Simulation summary

formula & system & method & remark & per-cell infrared absorption intensity for light polarized normal to the surface [km/mol] \\
\hline
α-cristobalite SiO$_2$(101) with a single-silanol density of 4.9 nm⁻² & band of the Hf-O stretch of OH bonded to Hf (mixed with the motion of the slab's own bonds; the higher in wavenumber of 2 such; one mode per cell) at the reacting site before the step O-Hf(C5H5)(OH)2* + H2O → O-Hf(OH)3* + CpH (earlier: HfCp(NMe2)3 binds at O-H and loses NMe2 as HNMe2, then H2O replaces the grafted group's NMe2 with OH, releasing HNMe2 (twice)), cell covering 1.6 square nanometres & r²SCAN+rVV10 & not checked against measurements; less sure, as it couples to atoms that were held & 5.3 \\